Calculated properties

At the r²SCAN level, the (041) face of MgHf₃N (Cmcm) shows a work function of 3.90 eV. At the r²SCAN+rVV10 level, La₄As₃S (R3̄m) shows a weighted surface energy of the Wulff shape of 0.78 J/m^2, an area fraction of the dominant facet family in the Wulff shape of 100 %, a degree of flatness of the equilibrium particle shape of 1.009, an elongation of the equilibrium crystal shape of 1, a sphericity of the equilibrium crystal shape of 0.81 and a formation energy ΔEf for a 5 nm crystallite of -1.807 eV atom⁻¹. According to r²SCAN, ordered Sr₀.₅Ca₀.₅O₂ (C2/m) has a theoretical density of 4.09 g/cm3, a signed distance to the hull of all other phases (positive above) of 48 meV per atom and a cohesion energy of 4.60 eV atom⁻¹. At the learned potential, on a structure that it relaxed and DFT didn't level, the (101̄4) face of TiMoC₂ (R3̄m) (slab: large) shows a nitrogen adsorption energy predicted by a machine-learning interatomic potential on a structure optimised by the potential rather than by DFT of 0.01 eV.